Simulation summary

Formula, Space group, System, Theory, Shear modulus [GPa], Young's modulus [GPa]
rhombohedral RbMnCl4, No. 148, -, r²SCAN+U+rVV10, 12, 30
Ni5Fe4S8, F-43m, -, r²SCAN, 34, 90
hexagonal LuTa2VB8, No. 191, -, r²SCAN, 242, 560
monoclinic Ni5CuB4, No. 12, -, PBE, 91, 240
alpha-CdSO4, -, -, r²SCAN+rVV10, 31, 83
trigonal Li4Mg4Ge3, No. 164, -, r²SCAN, 41.5, 97
hexagonal KPt2Au3, No. 191, -, r²SCAN, 39, 104
cubic VOs, No. 221, non-spin-polarized, r²SCAN, 128, 338